DFT results

Crystal	Symmetry	Case	Functional	Result	experimental value
ScIn<sub>3</sub>S<sub>6</sub>	No. 146	-	r²SCAN	atomic volume 22 Å^3/atom	-
ordered Mg<sub>0.25</sub>Cd<sub>0.75</sub>Au	No. 229	-	r²SCAN	atomic volume 19 Å^3/atom	-
RbGeB<sub>3</sub>	No. 166	temperature: 300	Boltzmann equation in PET-MAD, on a structure that the potential relaxed and DFT didn't	off-diagonal share of the lattice thermal conductivity at 300 K in an MLIP-based BTE calculation 1.22 %; 4ph share of the total scattering rate of heat-carrying phonons at 300 K (phonon BTE with an ML potential) 5.9 %; MFP below which phonons contribute 50% of κ<sub>lat</sub> at 300 K (ML potential, BTE) 78.7 nm; κ<sub>ph</sub>(300 K) along a from Boltzmann transport with a machine-learned force field 14.65 W m⁻¹ K⁻¹; lattice contribution to the thermal conductivity along b at 300 K (Boltzmann transport, ML interatomic potential) 14.65 W m⁻¹ K⁻¹; MLIP-based BTE lattice thermal conductivity along c at 300 K 4.48 W m⁻¹ K⁻¹	-
BiSn<sub>4</sub>PTe<sub>4</sub>	No. 8	-	r²SCAN	atomic volume 31 Å^3/atom	-
Ti3InN	Pm-3m	-	PBEsol	volumetric mass density 6.33 g cm⁻³; density of states at the Fermi energy 0.92 per eV per atom	density 6.15 g/cm³ (cubic, X-ray density)
Sc<sub>5</sub>GeSe<sub>5</sub>	No. 12	(010) facet	r²SCAN	surface energy per unit area 0.5 J/m^2	-
γ-manganese selenide	-	-	HSE06 with independent particles, at long wavelengths	HSE06 independent-particle birefringence in the long-wavelength limit 0.038; zero-frequency refractive index n(0) from HSE06 bands in the IPA 2.26	MnSe (Fm-3m): refractive index 2.83 (long-wavelength limit, n infinity)
CdAu<sub>2</sub>SiS<sub>4</sub>	No. 81	-	r²SCAN	bulk modulus 9 GPa	-
Li4Al3NbO8	P63/mmc	-	r²SCAN	volumetric mass density 4.07 g cm⁻³; energy above the lowest-energy combination of other phases 8 meV per atom; energy of cohesion 5.76 eV per atom	-
Ta3W4B2	Cmmm	(041) surface	r²SCAN	surface energy per unit area 3.9 J/m^2	-
Zn<sub>3</sub>BeSe<sub>4</sub>	No. 215	-	B3LYP	atomic volume 22 Å^3/atom	-
BeCo2O4	Fd-3m	-	HSEsol	computed E<sub>g</sub> (direct) 4.01 eV; volumetric mass density 5.80 g cm⁻³; energy above the lowest-energy combination of other phases 4 meV per atom	-